Calculated properties

formula & symmetry & method & result & lab value \\
\hline
Ga$_5$N$_4$As & I-4m2 & GFN1-xTB (tight binding) & shear modulus (VRH average) 39.89 GPa; Young's modulus (Voigt–Reuss–Hill average) 103.4 GPa; elastic constant C$_{11}$ 152.9 GPa; elastic constant C$_{12}$ 51.86 GPa; elastic constant C$_{13}$ 60.62 GPa; elastic constant C$_{33}$ 115.1 GPa & - \\
hexagonal ZnTe & P6$_3$mc & DFT (LDA) & shear modulus (VRH average) 21.77 GPa; Young's modulus (Voigt–Reuss–Hill average) 57.60 GPa; elastic constant C$_{11}$ 85.58 GPa; elastic constant C$_{12}$ 42.85 GPa; elastic constant C$_{13}$ 32.91 GPa & ZnTe (F-43m): shear modulus 23 GPa (polycrystal, 298 K), Young's modulus 61.1 GPa \\